First-principles data

Formula  Case  Method  Remark  Activation energy relative to the separately adsorbed reactants [eV]
the reaction SiF* + H* → HF* + Si* on Si-terminated NiSi2(111)  -  optB88-vdW//rev-vdW-DF2  the same calculation in rev-vdW-DF2 missed its lab check  1.80
conversion of adsorbed TiBr4 and adsorbed AlCl3 into adsorbed AlBrCl3 and adsorbed TiBr3 on Al-terminated Al3Ti(110)  -  RPBE//rev-vdW-DF2  the program warned about an electronic state; close to its periodic image, so may depend on the cell's size  1.11
the reaction Mo(EtCp)2* + H* → Mo(EtCp)* + EtCpH* on Mo(110)  EtCpH: 1-ethylcyclopentadiene  rev-vdW-DF2  this method missed its lab check; the saddle is only one stage's, and another may be higher; DFT didn't follow the whole path  1.78
hydrogenation of the surface acac ligand to Hacac* by NH3*, leaving NH2*, on Rh(211)  Hacac: acetylacetone (enol), acac: acetylacetonate  optB88-vdW//rev-vdW-DF2  the same calculation in rev-vdW-DF2 missed its lab check; a lower minimum lies just before the saddle  1.01
the reaction CH3CC* + O* → CH2CC* + OH* on Co(0001)  -  RPBE//rev-vdW-DF2  -  1.43
the reaction CH2CCHCH* + O* → CH2CCHC* + OH* on Ir(111)  -  r²SCAN+rVV10//rev-vdW-DF2  the same calculation in rev-vdW-DF2 missed its lab check  1.45
elementary step N2H4* + O* → NH2NH* + OH* on Ru(10-11)  -  RPBE//rev-vdW-DF2  the barrier may be too low, as DFT didn't follow the whole path  0.67
reaction Al(CH3CH(CH2)CH3)3Cl* + Ti(N(CH3)2)2Cl* → Ti(CH3CH(CH2)CH3)(N(CH3)2)2Cl* + Al(CH3CH(CH2)CH3)2Cl* on Al-terminated γ-TiAl(110)  -  rev-vdW-DF2  this method missed its lab check; a lower minimum lies just before the saddle  1.61